Calculated properties

1. amorphous Al2O3 with 7.2 OH per nm², carrying the product of Mo(cht)(CO)3 → Mo(cht)(CO)2* + CO, reaction Mo(cht)(CO)2* + H2 → Mo(cht)(CO)(H2)* + CO, in-plane cell area 1.11 nm²: optB88-vdW//r²SCAN+rVV10 (remark: not checked against measurements; one patch of a glass that a learned potential made; the slab has a lower form) ΔE_rxn (separated reactants → adsorbed products) 1.07 eV, reaction energy between isolated reactants and isolated products 1.37 eV, gaseous product desorption energy 0.30 eV
2. gaseous MoF5(SH)⁺, doublet, rearranged, cation of: pentafluoro(sulfanyl)molybdenum: ωB97X-D3(BJ) shortest d(Mo–F) 1.776 Å, internuclear separation R(Mo–S) 2.617 Å
3. amorphous HfO2 with 6.7 OH per nm², reaction O-H* + Hf(NEtMe)4 → O-Hf(NEtMe)3* + HNEtMe (Hf(NEtMe)4 = tetrakis(ethylmethylamido)hafnium) at a full inhibitor layer of aniline (bound by aniline + OH* → C6H6N* + H2O; 4.2 per nm²), 1.19 nm² cell: ωB97M-V//r²SCAN+rVV10 (remark: not checked against measurements; a surface atom is drawn up, over an unknown barrier; an unconfirmed saddle; one patch of a glass that a learned potential made) TS energy relative to separated reactants 1.17 eV, increase in TS energy caused by the inhibitor, relative to the uninhibited surface, each at its best site 3.42 eV
4. gas-phase electron-impact dissociative ionization GaH2Cl + e⁻ → H⁺ + GaHCl + 2e⁻: CCSD(T)//ωB97X-D3(BJ) (remark: not checked against measurements) 0 K thermochemical threshold energy 16.96 eV
5. the gas-phase reaction GaCl2(NEtMe) → GaHCl2 + MeN=CHMe: transition-state theory on ωB97M(2)//PBE0-D3(BJ) (remark: not checked against measurements) log10(k∞/s⁻¹) at 200 °C -5.9, log10(k∞/s⁻¹) at 300 °C -2.5, log10(k∞/s⁻¹) at 400 °C -0.2
6. TiN [Fm-3m], substitutional Ni on the Ti site at the maximum of the generalized stacking fault energy (GSFE) curve for 1/2[1-10] slip on the (110) plane: PBEsol on r²SCAN geometries (remark: not checked against measurements; the reference site may not be converged; the guest's magnetic state differs between sites) segregation energy at the site closest to the fault plane (negative = bound) -1.120 eV
7. single F-for-O substitution in an amorphous oxide with cation composition In:Ga:Zn = 1:3:2, relative to half a molecule each of F2 and O2, electron chemical potential at the CBM, O site with original nearest neighbours Ga at 1.82, 1.83 Å and Zn at 1.99 Å: HSE06 (relaxed in HSE06) (remark: a learned potential made the glass; not checked against measurements; one site in one model; the ion has left its site, so it's more like an interstitial near a neutral vacancy) energy of formation for charge state -1 0.52 eV
8. CHCHCHCCH* + O* → CHCCHCHC* + OH* on Ru(10-11): harmonic transition-state theory on rev-vdW-DF2 (remark: this method missed its lab check on barriers) base-10 logarithm of the per-site forward rate constant in s⁻¹ at 200 °C and unit coverages 1.6, base-10 logarithm of the per-site forward rate constant in s⁻¹ at 300 °C and unit coverages 3.6, base-10 logarithm of the per-site forward rate constant in s⁻¹ at 400 °C and unit coverages 5.0, log10 of the reverse reaction rate per site in s⁻¹ at unit coverages and 300 °C 5.1